PbCGe2Si6 (Cm); HSE06 (remark: doubtful: it includes the strain energy of another functional's geometry); formation energy 0.29 eV/atom
monoclinic As₄SeS₃Br₄ (Cm); PET-OMat-S+D3(BJ) (machine-learned potential) (remark: doubtful: it relaxed to a cell whose proportions differ from the given one's by over 8%); formation energy -0.44 eV/atom
orthorhombic Mg₂Ir₂LiZn₃ (C222); PBEsol; formation energy -0.26 eV/atom
orthorhombic Ir₃Rh₃TiAl (Fmmm); vdW-DF3-opt1 (remark: doubtful: it includes the strain energy of another functional's geometry); formation energy -0.56 eV/atom
orthorhombic LiCuZnHfS₄ (P222); PBEsol; formation energy -1.01 eV/atom
Fe2Al (I41/amd); r2SCAN; formation energy -0.18 eV/atom
hexagonal ScPd₂Ga (P6₃/mmc); optB88-vdW (remark: doubtful: it includes the strain energy of another functional's geometry); formation energy -0.82 eV/atom
CoGe2 (I4/mcm); PET-OMat-S (machine-learned potential); formation energy -0.13 eV/atom
orthorhombic ordered Sr₀.₈₇₅Ca₀.₁₂₅Mg₀.₂₅Zn₀.₇₅ (Fmm2); PBEsol; formation energy -0.11 eV/atom
orthorhombic CrFePd₅Pt (Amm2); PBEsol; formation energy -0.09 eV/atom
rhombohedral ordered Sr₁.₅Ca₂.₅NiS₆ (R32); PET-OMat-S (machine-learned potential); formation energy -1.50 eV/atom
orthorhombic Sc₂SSe₂ (Immm); LDA (remark: doubtful: it includes the strain energy of another functional's geometry); formation energy -1.82 eV/atom
orthorhombic ordered Ba₀.₇₅Ca₀.₂₅Te₀.₅Se₀.₅ (Cmmm); HSE06; formation energy -2.05 eV/atom
rhombohedral ordered Hf₀.₅Ti₀.₅Ni (R3̄m); PET-OMat-S (machine-learned potential); formation energy -0.40 eV/atom
tetragonal VHfTaC₃ (I4mm); PET-MAD-S 1.6 (machine-learned potential); formation energy -0.76 eV/atom
Pd9Sn2Pb (P-3m1); SCAN (remark: doubtful: it includes the strain energy of another functional's geometry); formation energy -0.43 eV/atom